Crystal & Space group & Method & Formation energy [eV per atom] \\
\hline
La3Nb8O24 & Pmm2 & r2SCAN & -3.15 \\
Fe15Ti16Li & Fm-3m & r2SCAN & -0.19 \\